First-principles data

InGa₃TeSe₃ (P3m1)
functional: PBE+D3(BJ)
minimum optical phonon frequency ω_min at the Γ point (imaginary modes negative): 18.57 cm⁻¹